Calculated properties

rhombohedral Co2Cu5Al (R-3m, rhombohedral) | EAM (force field) | lowest optical phonon frequency at Γ (imaginary shown as negative): 31.20 cm⁻¹